- gaseous MoFCl4, name: tetrachlorofluoromolybdenum: G0W0@ωB97X-D3(BJ)//ωB97X-D3(BJ) (remark: not checked against measurements) ionization energy of occupied level 13, counted from the highest, degenerate levels grouped 14.7 eV, ionization energy of occupied level 14, counted from the highest, degenerate levels grouped 16.8 eV, ionization energy of occupied level 15, counted from the highest, degenerate levels grouped 17.5 eV, ionization energy of occupied level 16, counted from the highest, degenerate levels grouped 24.9 eV, ionization energy of occupied level 17, counted from the highest, degenerate levels grouped 25.9 eV, ionization energy of occupied level 18, counted from the highest, degenerate levels grouped 37.0 eV
- zinc-blende GaP (F-43m), Hf on Ga's site, in its lowest form at each charge: r²SCAN (remark: not checked against measurements) isotropic elastic dipole in charge state +1 with the Fermi level at the VBM (positive for lattice expansion) 7.1 eV
- reaction Ru(cymene)(chd)* → Ru(cyclo[C(CH(CH2)(CH3))CHCHC(CH3)CHCH])(chd)* + H* on Ru(10-15) precovered with 5.9 O per nm², 1.69 nm² cell, chd: 1,3-cyclohexadiene, cymene: p-cymene: rev-vdW-DF2 (remark: this method missed its lab check on clean surfaces' barriers; the layer rearranges into a higher form than its reference, and a lower one may exist; the search may have missed a lower arrangement of the layer; the clean surface was searched harder than the layer) ΔE_TS relative to the clean surface (gas-phase reference for both) 2.32 eV
- oxygen vacancy in 1:4:1 amorphous In-Ga-Zn oxide (In:Ga:Zn cation ratio), first shell of O site = 3 Ga, mean, n = 5 sites: HSE06 (remark: a learned potential made the glass; not checked against measurements) E_m,min for one vacancy hop, q = +2 0.64 eV